Task: estimate the DFT (r2SCAN) result for Ca5Ge5H2Br14 (space group P3m1).
Answer: electron density-of-states effective mass 0.29 m0, effective electron mass m_n* in the direction of lowest mass 0.23 m0, energy separation to the next conduction band at the CBM 0.19 eV, hole density-of-states effective mass 0.80 m0, minimum eigenvalue of the hole effective-mass tensor 0.46 m0 and minimum CB to CB+1 separation ΔE_min around the CBM 0.19 eV

Q: What does r²SCAN+D4 give for Bi2IBr (space group C2/m)?
A: The electron density-of-states effective mass is 0.56 m0, the minimum CB to CB+1 separation ΔE_min around the CBM is 0.20 eV, the effective electron mass m_n* in the direction of lowest mass is 0.13 m0, the maximum directional electron effective mass is 4.71 m0, the energy separation to the next conduction band at the CBM is 0.41 eV and the hole density-of-states effective mass is 1.00 m0.

Task: estimate the r²SCAN+rVV10 result for CdSbSe2I (space group C2/m, #12).
Answer: electron density-of-states effective mass 0.783 m0, effective electron mass m_n* in the direction of lowest mass 0.16 m0, maximum directional electron effective mass 1.009 m0, energy separation to the next conduction band at the CBM 0.68 eV, hole density-of-states effective mass 1.91 m0 and minimum eigenvalue of the hole effective-mass tensor 0.532 m0

Task: estimate the r²SCAN+rVV10 result for GeP2 (space group P-42_1m, #113).
Answer: electron density-of-states effective mass 0.78 m0, effective electron mass m_n* in the direction of lowest mass 0.26 m0, maximum directional electron effective mass 0.34 m0, energy separation to the next conduction band at the CBM 1.15 eV, hole density-of-states effective mass 1.18 m0 and minimum eigenvalue of the hole effective-mass tensor 0.22 m0

Q: What does r²SCAN+D4 give for ThGeTe4 (space group Cmc2_1, #36)?
A: The electron density-of-states effective mass is 0.52 m0, the minimum CB to CB+1 separation ΔE_min around the CBM is 0.00 eV, the effective electron mass m_n* in the direction of lowest mass is 0.29 m0, the maximum directional electron effective mass is 0.75 m0, the energy separation to the next conduction band at the CBM is 0.10 eV and the hole density-of-states effective mass is 1.63 m0.

Q: What does r²SCAN+D4 give for HfPI (space group Pmmn, #59)?
A: The electron density-of-states effective mass is 4.11 m0, the minimum CB to CB+1 separation ΔE_min around the CBM is 0.00 eV, the effective electron mass m_n* in the direction of lowest mass is 0.66 m0, the maximum directional electron effective mass is 2.96 m0, the energy separation to the next conduction band at the CBM is 1.13 eV and the hole density-of-states effective mass is 0.29 m0.

Task: estimate the r²SCAN+rVV10 result for H4OGe2Br2 (space group R3m, #160).
Answer: electron density-of-states effective mass 0.23 m0, effective electron mass m_n* in the direction of lowest mass 0.05 m0, maximum directional electron effective mass 20.88 m0, energy separation to the next conduction band at the CBM 2.50 eV, hole density-of-states effective mass 1.87 m0 and minimum eigenvalue of the hole effective-mass tensor 0.38 m0

Q: What does r²SCAN+rVV10 give for Ga2Ca3As4 (space group C2/c, #15)?
A: The electron density-of-states effective mass is 0.69 m0, the effective electron mass m_n* in the direction of lowest mass is 0.37 m0, the maximum directional electron effective mass is 0.62 m0, the energy separation to the next conduction band at the CBM is 0.24 eV, the hole density-of-states effective mass is 0.31 m0 and the minimum eigenvalue of the hole effective-mass tensor is 0.16 m0.

Q: What does r²SCAN+rVV10 give for delafossite FeAgO2 (space group R-3m, #166)?
A: The electron density-of-states effective mass is 2.18 m0, the effective electron mass m_n* in the direction of lowest mass is 0.63 m0, the maximum directional electron effective mass is 4.76 m0, the energy separation to the next conduction band at the CBM is 0.42 eV, the hole density-of-states effective mass is 5.29 m0 and the minimum eigenvalue of the hole effective-mass tensor is 1.62 m0.

Q: What does r²SCAN+rVV10 give for Zn2GeSiAs4 (space group P222_1, #17)?
A: The electron density-of-states effective mass is 0.35 m0, the effective electron mass m_n* in the direction of lowest mass is 0.19 m0, the maximum directional electron effective mass is 0.21 m0, the energy separation to the next conduction band at the CBM is 0.03 eV, the hole density-of-states effective mass is 0.41 m0 and the minimum eigenvalue of the hole effective-mass tensor is 0.28 m0.

Q: What does DFT (r2SCAN) give for Cs2AsP2 (space group Fmmm, #69)?
A: The electron density-of-states effective mass is 1.285 m0, the effective electron mass m_n* in the direction of lowest mass is 0.76 m0, the maximum directional electron effective mass is 2.03 m0, the energy separation to the next conduction band at the CBM is 0.49 eV, the hole density-of-states effective mass is 0.981 m0 and the minimum eigenvalue of the hole effective-mass tensor is 0.562 m0.

Q: What does r²SCAN+rVV10 give for layered antiperovskite Na4OI2?
A: The electron density-of-states effective mass is 0.29 m0, the effective electron mass m_n* in the direction of lowest mass is 0.30 m0, the maximum directional electron effective mass is 0.30 m0, the energy separation to the next conduction band at the CBM is 1.57 eV, the hole density-of-states effective mass is 8.62 m0 and the minimum eigenvalue of the hole effective-mass tensor is 4.60 m0.

Task: estimate the r²SCAN+rVV10 result for Lu4N2Se3 (space group C2/m).
Answer: electron density-of-states effective mass 1.62 m0, effective electron mass m_n* in the direction of lowest mass 0.34 m0, maximum directional electron effective mass 4.12 m0, energy separation to the next conduction band at the CBM 1.58 eV, hole density-of-states effective mass 1.07 m0 and minimum eigenvalue of the hole effective-mass tensor 0.30 m0

Q: What does r²SCAN+rVV10 give for InKCl2 (space group Cmcm, #63)?
A: The electron density-of-states effective mass is 1.39 m0, the effective electron mass m_n* in the direction of lowest mass is 0.21 m0, the energy separation to the next conduction band at the CBM is 1.12 eV, the hole density-of-states effective mass is 0.92 m0, the minimum eigenvalue of the hole effective-mass tensor is 0.20 m0 and the vertical energy spacing from the valence band edge to the next band below is 1.07 eV.

Task: estimate the r²SCAN+U result for inverse spinel Al2NiO4 (space group Imma, #74).
Answer: electron density-of-states effective mass 4.54 m0, minimum CB to CB+1 separation ΔE_min around the CBM 0.04 eV, effective electron mass m_n* in the direction of lowest mass 2.95 m0, maximum directional electron effective mass 11.9 m0, energy separation to the next conduction band at the CBM 0.17 eV and hole density-of-states effective mass 4.13 m0

Q: What does r²SCAN+rVV10 give for CsCd4As2I3 (space group P42/mmc)?
A: The electron density-of-states effective mass is 0.15 m0, the effective electron mass m_n* in the direction of lowest mass is 0.14 m0, the maximum directional electron effective mass is 0.21 m0, the energy separation to the next conduction band at the CBM is 0.33 eV, the hole density-of-states effective mass is 3.96 m0 and the minimum eigenvalue of the hole effective-mass tensor is 0.43 m0.

Task: estimate the DFT (r2SCAN) result for GaLiO2 (space group I-42d, #122).
Answer: electron density-of-states effective mass 0.41 m0, effective electron mass m_n* in the direction of lowest mass 0.40 m0, maximum directional electron effective mass 0.44 m0, energy separation to the next conduction band at the CBM 3.09 eV, hole density-of-states effective mass 6.72 m0 and minimum eigenvalue of the hole effective-mass tensor 2.06 m0

Task: estimate the DFT (r2SCAN) result for AlTlO2 (space group Fd-3m, #227).
Answer: electron density-of-states effective mass 4.23 m0, effective electron mass m_n* in the direction of lowest mass 0.69 m0, maximum directional electron effective mass 0.69 m0, energy separation to the next conduction band at the CBM 1.20 eV, hole density-of-states effective mass 11.17 m0 and minimum eigenvalue of the hole effective-mass tensor 2.16 m0

Q: What does DFT (r2SCAN) give for PbO (space group I4/mmm)?
A: The electron density-of-states effective mass is 0.638 m0, the effective electron mass m_n* in the direction of lowest mass is 0.394 m0, the maximum directional electron effective mass is 2.178 m0, the energy separation to the next conduction band at the CBM is 1.20 eV, the hole density-of-states effective mass is 3.35 m0 and the minimum eigenvalue of the hole effective-mass tensor is 0.767 m0.

Task: estimate the r²SCAN+rVV10 result for K5Te3 (space group I4/m, #87).
Answer: electron density-of-states effective mass 3.02 m0, effective electron mass m_n* in the direction of lowest mass 0.08 m0, energy separation to the next conduction band at the CBM 3.68 eV, hole density-of-states effective mass 3.84 m0, minimum eigenvalue of the hole effective-mass tensor 2.78 m0 and m_h* along the heaviest direction 5.86 m0

Q: What does r²SCAN+rVV10 give for TlI3 (space group Pnma)?
A: The electron density-of-states effective mass is 1.87 m0, the effective electron mass m_n* in the direction of lowest mass is 0.85 m0, the maximum directional electron effective mass is 2.06 m0, the energy separation to the next conduction band at the CBM is 0.02 eV, the hole density-of-states effective mass is 3.06 m0 and the minimum eigenvalue of the hole effective-mass tensor is 0.73 m0.

Q: What does DFT (r2SCAN) give for SnLi8O6 (space group R-3, #148)?
A: The electron density-of-states effective mass is 0.63 m0, the effective electron mass m_n* in the direction of lowest mass is 0.58 m0, the maximum directional electron effective mass is 0.68 m0, the energy separation to the next conduction band at the CBM is 3.77 eV, the hole density-of-states effective mass is 11.12 m0 and the minimum eigenvalue of the hole effective-mass tensor is 2.45 m0.

Task: estimate the DFT (r2SCAN) result for MgTeO4 (space group P2_1/c, #14).
Answer: electron density-of-states effective mass 0.449 m0, effective electron mass m_n* in the direction of lowest mass 0.40 m0, maximum directional electron effective mass 0.567 m0, energy separation to the next conduction band at the CBM 3.27 eV, hole density-of-states effective mass 1.954 m0 and minimum eigenvalue of the hole effective-mass tensor 1.636 m0

As measured, MnTe (hexagonal, P63/mmc) has a hole mass of 0.35 m_e (single crystal, 2.5e+17 carriers per cm³, 100 K, p-type, from thermopower and resistivity).
Task: estimate the r²SCAN+rVV10 result for MnTe (space group P63/mmc).
Answer: electron density-of-states effective mass 1.24 m0, effective electron mass m_n* in the direction of lowest mass 0.42 m0, maximum directional electron effective mass 0.79 m0, energy separation to the next conduction band at the CBM 0.32 eV, hole density-of-states effective mass 0.71 m0 and minimum eigenvalue of the hole effective-mass tensor 0.37 m0